{"formula": "scandium cobalt nickel arsenide (ScCoNi3As4)", "sg": "#6", "xc": "r²SCAN+rVV10", "remark": "the magnetic order is undecided", "maximum on-site magnetic moment [μ_B]": 2.02, "Js [T]": 0.15, "abs(P(EF)) [%]": 11, "E(lowest non-FM order) − E(FM) [meV per magnetic atom]": 0.0}
{"formula": "cobalt iridium antimonide (Co3Ir4Sb)", "sg": "#123", "xc": "DFT (r2SCAN)", "maximum on-site magnetic moment [μ_B]": 2.27, "Js [T]": 0.36, "abs(P(EF)) [%]": 24, "E(lowest non-FM order) − E(FM) [meV per magnetic atom]": -65}
{"formula": "platinum aluminum oxide (Pt3AlO2)", "sg": "#166", "xc": "DFT (r2SCAN)", "remark": "the magnetic order is undecided", "maximum on-site magnetic moment [μ_B]": 0.19, "Js [T]": 0.11, "abs(P(EF)) [%]": 26, "E(lowest non-FM order) − E(FM) [meV per magnetic atom]": 0.0}
{"formula": "cobalt ruthenium sulfide (CoRu2S6)", "sg": "#29", "xc": "r²SCAN+rVV10", "remark": "the magnetic order is undecided", "maximum on-site magnetic moment [μ_B]": 1.08, "Js [T]": 0.09, "abs(P(EF)) [%]": 94, "E(lowest non-FM order) − E(FM) [meV per magnetic atom]": 0.0}
{"formula": "MgTi2Se3", "sg": "P63/mmc", "xc": "DFT (r2SCAN)", "maximum on-site magnetic moment [μ_B]": 1.32, "Js [T]": 0.00, "abs(P(EF)) [%]": 0.00, "E(lowest non-FM order) − E(FM) [meV per magnetic atom]": -96}
{"formula": "calcium vanadium phosphide (Ca5VP4)", "sg": "#8", "xc": "DFT (r2SCAN)", "maximum on-site magnetic moment [μ_B]": 0.99, "Js [T]": 0.00, "abs(P(EF)) [%]": 0.00}
{"formula": "barium molybdenum nitride (Ba2MoN2)", "sg": "#72", "xc": "DFT (r2SCAN)", "remark": "the magnetic order is undecided", "maximum on-site magnetic moment [μ_B]": 0.03, "Js [T]": 0.04, "abs(P(EF)) [%]": 6}
{"formula": "Sm2PdGeRu2O12", "sg": "#149", "xc": "r²SCAN+rVV10", "remark": "4f moments left out", "maximum on-site magnetic moment [μ_B]": 1.56, "Js [T]": 0.00, "E(lowest non-FM order) − E(FM) [meV per magnetic atom]": -16}
{"formula": "intermetallic Hf2Ti3Co2Pd13", "sg": "#123", "xc": "DFT (r2SCAN)", "remark": "the magnetic order is undecided", "maximum on-site magnetic moment [μ_B]": 1.08, "abs(P(EF)) [%]": 64, "E(lowest non-FM order) − E(FM) [meV per magnetic atom]": 0.0}
{"formula": "copper iridium oxide (Cu3IrO5)", "sg": "#4", "xc": "DFT (r2SCAN)", "maximum on-site magnetic moment [μ_B]": 0.57, "Js [T]": 0.00, "abs(P(EF)) [%]": 0.00, "E(lowest non-FM order) − E(FM) [meV per magnetic atom]": -65}
{"formula": "SrSc3As3", "sg": "Cmcm", "xc": "DFT (r2SCAN)", "remark": "the magnetic order is undecided", "maximum on-site magnetic moment [μ_B]": 0.28, "Js [T]": 0.10, "abs(P(EF)) [%]": 26, "E(lowest non-FM order) − E(FM) [meV per magnetic atom]": 0.0}
{"formula": "CoPdZrO6", "sg": "P2/c", "xc": "r²SCAN+U", "maximum on-site magnetic moment [μ_B]": 0.99, "Js [T]": 0.00, "E(lowest non-FM order) − E(FM) [meV per magnetic atom]": -8}
{"formula": "manganese platinum oxide (MnPtO4)", "sg": "#109", "xc": "BEEF-vdW", "maximum on-site magnetic moment [μ_B]": 2.34, "Js [T]": 0.00, "abs(P(EF)) [%]": 0.00, "E(lowest non-FM order) − E(FM) [meV per magnetic atom]": -24}
{"formula": "intermetallic SrTi3Au5", "sg": "#11", "xc": "DFT (r2SCAN)", "maximum on-site magnetic moment [μ_B]": 1.16, "Js [T]": 0.00, "abs(P(EF)) [%]": 0.00, "E(lowest non-FM order) − E(FM) [meV per magnetic atom]": -9}
{"formula": "LaYb2N3", "sg": "R-3m", "xc": "DFT (r2SCAN)", "maximum on-site magnetic moment [μ_B]": 0.83, "Js [T]": 0.00, "abs(P(EF)) [%]": 0.00, "E(lowest non-FM order) − E(FM) [meV per magnetic atom]": -5}
{"formula": "scandium molybdenum nitride (Sc3MoN4)", "sg": "#5", "xc": "DFT (r2SCAN)", "maximum on-site magnetic moment [μ_B]": 0.94, "Js [T]": 0.00}